According to HISS+SOC, a two-dimensional structure of SnPt₂O₆ (C2/m, #12) (2 layers) has a theoretical minimum direct band gap of 4.634 eV and a directionally averaged hole effective mass (harmonic mean) of 2.360 m_e.
According to HSE06+D3, a two-dimensional structure of AsP₅ (Cm, #8) (3 layers) has a theoretical minimum direct band gap of 1.058 eV.
At the GAM level, a (10-10)-oriented surface of Ca₃PdIn₃Ge₂ (P-62m, #189) (18.9 Å film) shows a theoretical energy gap of 0.0 eV.
At the PBEsol level, a (001)-oriented surface of ordered Mg₀.₅Zn₀.₅S (Pnma, #62) (20.6 Å film) shows an electron affinity of 3.6 eV.
According to PBEsol, a neutral Nb-on-Ta antisite (next to 8 Ta) in TiTa5Nb2 (I4/mmm) (32-atom cell) has an electronic DOS in a window of about ±0.4 eV centered on the Fermi energy of 1.395 states/eV per atom.
According to HSE06, SrLiTeF (P4/nmm, #129) has a theoretical energy gap of 3.4 eV.
According to HSE06, a two-dimensional structure of ZrBrCl has an electron affinity of 3.7 eV.
According to PBEsol, the (001) surface of TiTa5W6 (Immm) (6.8 Å film) has an electronic DOS in a window of about ±0.2 eV centered on the Fermi energy of 0.985 states/eV per atom.
According to GAM, SrSc₂In₃ (P4/mmm, #123) (remark: doubtful: it includes the strain energy of another functional's geometry) has a formation energy per atom of -0.3 eV/atom.
According to rev-vdW-DF2, TiSnSSe3 (Pm) has an electronic DOS in a window of about ±0.2 eV centered on the Fermi energy of 0.280 states/eV per atom.
At the HSE06 level, a neutral missing Y atom in LaYAgZn (P4mm, #99) (32-atom cell) shows an electronic DOS in a window of about ±0.4 eV centered on the Fermi energy of 0.702 states/eV per atom.
At the HSE06 level, BeZn3S4 (P-43m) shows a theoretical largest gap near E_F of 4.021 eV and a theoretical E_gap (HOMO-LUMO) of 4.021 eV.